Calculations on the reaction [C8H18O3P]* + Ru(tmm)(CO)3 → [C8H18O3P]Ru(tmm)(CO)2* + CO (Ru(tmm)(CO)3 = tricarbonyl(trimethylenemethane)ruthenium) at a full inhibitor layer of octylphosphonic acid (bound by OctPO3H2 + OH* → PC8H18O3* + H2O; 0.7 per nm²) on methylated amorphous SiO₂ as a model for SiOCH, with 2.8 Si–CH₃ nm⁻² and 1.4 OH nm⁻² (1.45 nm² cell, gas at 10 Pa) with transition-state theory on ωB97M-V//r2SCAN+rVV10 (remark: not checked against measurements; an unconfirmed saddle; one patch of a glass that a learned potential made; the slab may have a lower form; with estimated vibrations) yield a Arrhenius activation energy of the reaction from the adsorbed state (250 °C) of 1.83 eV, a log10 of the rate constant of the reaction from the adsorbed state in s⁻¹ (250 °C) of -4.6, a log10 of the reverse rate constant in s⁻¹ (250 °C) of 7.5 and a log10 of the reaction probability per collision (250 °C) of -16.5. Calculations on the reaction aniline → C6H6N* + H* (by C-H scission, on the surface's metal atoms) on (110) face of tungsten with a half monolayer of atomic oxygen adsorbed in threefold hollow positions (2×1 periodicity) (1.13 nm² cell, gas at 10 Pa) with transition-state theory on optB88-vdW//r2SCAN+rVV10 (remark: r2SCAN+rVV10 missed its lab check on sticking probabilities) yield a Arrhenius activation energy of the reaction from the adsorbed state (250 °C) of 1.01 eV, a log10 of the rate constant of the reaction from the adsorbed state in s⁻¹ (250 °C) of 2.9, a log10 of the reverse rate constant in s⁻¹ (250 °C) of 9.0 and a log10 of the reaction probability per collision (250 °C) of -3.7. With transition-state theory on r2SCAN+rVV10, we obtain for the reaction Ta(NtBu)(NMe2)3 → Ta(NtBu)(NMe2)2* + NMe2* (Ta(NtBu)(NMe2)3 = (tert-butylimido)tris(dimethylamido)tantalum) at a full inhibitor layer of aniline (bound by aniline → C6H6N* + ½ H2; 1.9 per nm²), less one molecule per cell, on bare Ru(0001) (1.57 nm² cell, gas at 10 Pa) (remark: not checked against measurements; with estimated vibrations) a Arrhenius activation energy of the reaction from the adsorbed state (250 °C) of 1.26 eV, a log10 of the prefactor of the reaction from the adsorbed state in s⁻¹ (250 °C) of 13.1, a log10 of the rate constant of the reaction from the adsorbed state in s⁻¹ (250 °C) of 0.9, a log10 of the reverse rate constant in s⁻¹ (250 °C) of 8.5 and a log10 of the forward rate per site in s⁻¹, ignoring the reverse reaction (250 °C) of 0.9. With transition-state theory on ωB97M-V//r2SCAN+rVV10, we obtain for the reaction [C6H5N]H* + Hf(NMe2)4 → [C6H5N]Hf(NMe2)3* + HNMe2 (Hf(NMe2)4 = tetrakis(dimethylamido)hafnium) at a full inhibitor layer of aniline (bound by aniline + OH* → C6H6N* + H2O; 4.5 per nm²) on amorphous Al₂O₃ surface bearing 7.2 OH groups per nm² (1.11 nm² cell, gas at 10 Pa) (remark: not checked against measurements; from a constrained structure, not a true saddle; one patch of a glass that a learned potential made; the slab has a lower form; with estimated vibrations) a Arrhenius activation energy of the reaction from the adsorbed state (250 °C) of 4.85 eV, a log10 of the rate constant of the reaction from the adsorbed state in s⁻¹ (250 °C) of -36.9 and a log10 of the reaction probability per collision (250 °C) of -49.1. With transition-state theory on ωB97M-V//r2SCAN+rVV10, we obtain for the reaction O-H* + Ru(dmpd)2 → O-Ru(dmpd)* + Hdmpd (Ru(dmpd)2 = bis(2,4-dimethylpentadienyl)ruthenium) on β-Si3N4(0001) with 6.0 OH and 6.0 NH per nm² (1.50 nm² cell, gas at 10 Pa) (remark: r2SCAN+rVV10 missed its lab check on sticking probabilities; a lower path may exist; the saddle may be that of another motion; the slab has a lower form) a Arrhenius activation energy of the reaction from the adsorbed state (250 °C) of 1.16 eV, a log10 of the rate constant of the reaction from the adsorbed state in s⁻¹ (250 °C) of 1.7, a log10 of the reverse rate constant in s⁻¹ (250 °C) of 7.8 and a log10 of the reaction probability per collision (250 °C) of -7.7. With transition-state theory on rev-vdW-DF2//r2SCAN+rVV10, we obtain for the reaction [CH3O]* + Hf(NMe2)4 → NMe2* + [CH3O]Hf(NMe2)3 (Hf(NMe2)4 = tetrakis(dimethylamido)hafnium) at a full inhibitor layer of trimethoxy(propyl)silane (bound by Si(nPr)(OMe)3 → SiC5H13O2* + CH3O*; 1.7 per nm²) on bare TiN(100) slab (1.78 nm² cell, gas at 10 Pa) (remark: not checked against measurements; an unconfirmed saddle; its electronic state is in doubt; with estimated vibrations) a Arrhenius activation energy of the reaction from the adsorbed state (250 °C) of 1.13 eV and a log10 of the rate constant of the reaction from the adsorbed state in s⁻¹ (250 °C) of -3.1. With transition-state theory on optB88-vdW//r2SCAN+rVV10, we obtain for the reaction HfCl4 → HfCl3* + Cl* at a full inhibitor layer of pivalic acid (bound by tBuCOOH → C5H9O2* + ½ H2; 3.4 per nm²), less one molecule per cell, on clean Cu(111) (1.48 nm² cell, gas at 10 Pa) (remark: not checked against measurements; the inhibitors move aside, over an unknown barrier; with estimated vibrations) a Arrhenius activation energy of the reaction from the adsorbed state (250 °C) of 0.49 eV, a log10 of the rate constant of the reaction from the adsorbed state in s⁻¹ (250 °C) of 8.4, a log10 of the reverse rate constant in s⁻¹ (250 °C) of 9.9 and a log10 of the forward rate per site in s⁻¹, ignoring the reverse reaction (250 °C) of 4.1.